Calculated properties

Calculations on Al$_{\mathrm{Mg}}$ in trigonal barium magnesium phosphide BaMg$_2$P$_2$ (P-3m1) (in the growth that favours it most) with r²SCAN+rVV10 with HSE06 band edges yield a defect formation energy ΔH$_D$,q (q = +1, E$_F$ = E$_V$) of -1.28 eV and a defect formation energy ΔH$_D$,q (q = 0, E$_F$ = E$_V$) of 0.48 eV. Calculations on Si migration by the interstitial mechanism in CaPtSi3 (I4mm) (path: the easiest that leads in all three directions) with r²SCAN on a learned potential's paths yield a migration barrier E$_m$ for 3D percolation of 1.35 eV. With r²SCAN+rVV10, we obtain for tetragonal yttrium iron boride YFeB (P4/nmm) a net magnetic moment μ of 0.5 μB/atom. With hybrid DFT (HSE06), we obtain for the (001) surface of CdZn3Se4 (P-4m2) (ending in half a plane of Zn over Se and Cd, from the bulk band edges) an ionisation energy of 5.9 eV. With r²SCAN+rVV10, we obtain for the (1 2 0) surface of orthorhombic Sr$_5$In$_2$Bi$_6$ intermetallic (Pbam) (outermost layer Sr, subsurface SrBi and, on the other side, outermost layer SrBi, subsurface 2 Bi) an averaged surface energy E$_{surf}$ of 0.54 J m⁻² and a mean surface stress (f$_{xx}$ + f$_{yy}$)/2 (tension positive) of 0.4 N/m. Calculations on a Mg$_{\mathrm{In}}$-V$_{\mathrm{In}}$ pair in cubic In$_2$O$_3$ with hybrid DFT (HSE06) (remark: Mg_In–v_In(-4) may not be converged) yield a binding energy (energy released on pairing) for E$_F$ at the CBM of -1.04 eV. With hybrid DFT (HSE06), we obtain for an orthorhombic GeS$_2$(1 1 1) slab (Fdd2) (outermost layer S, subsurface S and 2 S, from the bulk band edges) an EA of 3.4 eV. Calculations on a trigonal Ba$_2$H$_3$I(10-10) slab (P-3m1) (outermost layer a half layer of HI, subsurface BaH) with DFT (r2SCAN) yield an offset of the empty surface band minimum below the bulk CBM of 0.19 eV and an isotropic part of the surface stress tensor (positive for tension) of -0.1 N/m. Calculations on V$_{\mathrm{O}}$ in orthorhombic aluminum molybdenum oxide Al$_2$Mo$_3$O$_{12}$ (Pbcn) (site 8d at 0.24 0.18 0.49) with DD-RSH-CAM yield an E(2+/+) - E$_{VBM}$ of 3.58 eV, an E$_{CBM}$ - E(2+/+) of 3.89 eV, an E(+/0) - E$_{VBM}$ of 5.86 eV and an E$_{CBM}$ - E(+/0) of 1.61 eV. Calculations on Sb$_{\mathrm{Ga}}$ in cubic gallium aluminum antimonide GaAl$_3$Sb$_4$ (P-43m) with hybrid DFT (HSE06) (remark: further charges may be stable) yield an E(2+/+) - E$_{VBM}$ of 0.49 eV, an E$_{CBM}$ - E(2+/+) of 0.63 eV, an E(+/0) - E$_{VBM}$ of 0.86 eV and an E$_{CBM}$ - E(+/0) of 0.27 eV. Calculations on the (001) surface of YbFe2Ge2 (I4/mmm) (ending in half a plane of Yb over Ge) with DFT (r2SCAN) yield a surface energy of 1.4 J m⁻². Calculations on an α-SnSe(0 1 1) slab (Pnma) (outermost layer Se, subsurface Sn) with r²SCAN+rVV10 yield a surface energy of 0.5 J m⁻². With r²SCAN with HSE06 band edges, we obtain for Nb on W's site in RbLaW2O8 (C2/m) (site 4h at 0 0.34 0.5) a 0–0 transition energy for electron capture starting from charge state 0 of 3.97 eV, a structural relaxation energy after a defect of charge 0 captures an electron of 1.19 eV, an average phonon energy for electron capture in charge state 0 of 52 meV, a lower limit of the Huang-Rhys parameter for electron capture at q = 0 of 22.9, a classical NMP barrier (e⁻ capture, initial charge state 0) of 1.63 eV and a peak emission energy E$_{em}$ for electron capture at charge 0 (if radiative) of 2.79 eV. With DFT (r2SCAN), we obtain for the (111) surface of CeFe2Al10 (Cmcm) (ending in Al over Al and Al and, on the other side, ending in 2 Al over 2 Al and CeAl) an averaged surface energy E$_{surf}$ of 1.58 J m⁻² and a mean surface stress (f$_{xx}$ + f$_{yy}$)/2 (tension positive) of 1.0 N/m. Calculations on a random substitutional alloy of Sr$_2$V$_{0.625}$Ti$_{0.375}$O$_4$ (I4/mmm) with r²SCAN+U yield a volume of 13 Å^3/atom. Calculations on a (010)-oriented surface of glycine silver nitrate (C2H5AgN2O5) (P21/c, No. 14) (2 O termination above H, from the bulk band edges) with r²SCAN+rVV10 yield an EA of 3.2 eV.